Simulation summary

VMo2N3 in R32, rhombohedral by AM05 => density of states within about 0.2 eV of the Fermi level 0.533 states/eV per atom
ordered Mg0.5Cd0.5Ga2O4 in F-43m, cubic by DFT (PBE) => shear modulus (Hill average) 62.03 GPa, Young's modulus (Hill average) 164.5 GPa, elastic constant C11 204.2 GPa, elastic constant C12 134.4 GPa, elastic constant C44 91.14 GPa
ordered In0.5Ga0.5Sb0.5As0.5 in R3m, rhombohedral by PBE+D3(BJ) => density of states within about 0.2 eV of the Fermi level 0.116 states/eV per atom
Mn3NiN in Pm-3m, cubic, +1.5% [001] uniaxial strain, lateral dimensions fixed by DFT-LDA => net moment 1.19 μB/atom
Cu8O2SeS in F-43m, cubic, under biaxial strain of -2% in the (001) plane by DFT (PBEsol) => hole mass (harmonic mean over directions) 0.387 m_e, energy relative to the unstrained cell 0.849 meV/atom, mean in-plane stress, positive in tension -0.362 GPa
ordered Hf0.5Zr0.5O2 in Pc, monoclinic by MACE-MPA-0 (machine-learned potential) => volume 11.5 Å³/atom
AgSbOTe in P3m1, trigonal, at p = 4 GPa by PBE+D3(BJ) => volume 19.6 Å³/atom
Mg2STe in P3m1 by DFT (PBEsol) => mean electron mass 0.23 m_e
NiCdCuAl in F-43m, cubic by MACE-MPA-0 (machine-learned potential) => volume 14.3 Å³/atom
Bi2SbSe3 in P3m1, trigonal, under biaxial strain of +2% in the (0001) plane by PET-OMAD-S+D3(BJ) (machine-learned potential) => volume 27.0 Å³/atom
ordered Cd0.625Hg0.125Zn0.25Se in P3m1, trigonal, uniaxial strain ∥ [0001]: +2% by DFT (PBE) => lattice constant a 4.277 Å, lattice constant c 28.90 Å, density 5.532 g/cm³, mean distance to the nearest neighbour 2.627 Å, shortest distance from Cd to its first shell of neighbours 2.668 Å, longest distance from Cd to its first shell of neighbours 2.707 Å
WReSe2Te2 in P3m1, trigonal by r2SCAN+D3(BJ) => calculated band gap 0.00 eV
Sc4CdSnC2 in P-6m2, hexagonal by SevenNet-l3i5 (machine-learned potential) (remark: without LO-TO splitting) => top optical phonon 504 cm-1
ScYO3 in R3c, -0.75% uniaxial strain along [0001] by DFT (PBEsol) (remark: doubtful) => hole mass (harmonic mean over directions) 1.560 m_e
ordered Sn0.75Si0.25C in P-43m, cubic, ε_biax = +1% in the (001) plane, all other strains zero by DFT (PBEsol) => hole mass (harmonic mean over directions) 0.496 m_e, energy relative to the unstrained cell 2.959 meV/atom, mean in-plane stress, positive in tension 3.374 GPa
chalcopyrite MgSiAs2 by r2SCAN meta-GGA => hole mass (harmonic mean over directions) 0.259 m_e